Calculated properties

Calculations on interstitial H paired with Cl substituting for Cu in Cu in Fm3̄m (108-site supercell, 4.03 Å apart, sharing 1 host neighbour, H beside 6 Cu) with r2SCAN yield a d_min(H-Cu) of 1.81 Å.